Calculated properties

substitutional Cu on the Ni site at the coincidence-site-lattice interface between Si-terminated NiSi2(111) and N-terminated TiN(111), one solute atom per 0.88 nm², matched at 7:12 surface cells, rotated by 10.9°, TiN strained by -2.8% and -2.8% / RPBE (remark: not checked against measurements; an idealized interface, with no sites tried inside the TiN) / lowest segregation energy, referenced to a substitutional site in bulk NiSi2 (negative values favour segregation) -0.77 eV
B substituting for Si at the metastable form of the coincidence interface of Si-terminated NiSi2(111) with O-terminated α-quartz SiO2(0001), substituting for Si 0.6 Å from the interface plane, towards the SiO2, one solute atom per 0.88 nm², matched at 7:4 surface cells, rotated by 19.1°, SiO2 strained by 2.4% and 2.4% / r²SCAN (remark: not checked against measurements; an idealized interface, with no sites tried inside the SiO2; the partner has distorted; the clean interface may be only metastable) / ΔE_seg from a substitutional site in bulk NiSi2 (negative = attractive) -0.22 eV
tungsten substituting for nickel at the Σ5 (210)[001] symmetric tilt grain boundary in fluorite NiSi2, substituting on the most compressed Ni site, one solute atom per 1.30 nm² / r²SCAN (remark: not checked against measurements) / ΔE_seg from a substitutional site in bulk NiSi2 (negative = attractive) 0.69 eV
arsenic substituted for silicon at the coincidence interface between silicon-terminated NiSi2(111) and tantalum-terminated WC-structured TaN(0001), one solute atom per 0.88 nm², matched at 7:12 surface cells, rotated by 10.9°, TaN strained by -1% and -1% / GGA-PBEsol (remark: not checked against measurements; an idealized interface, with no sites tried inside the TaN) / lowest segregation energy, referenced to a substitutional site in bulk NiSi2 (negative values favour segregation) -0.36 eV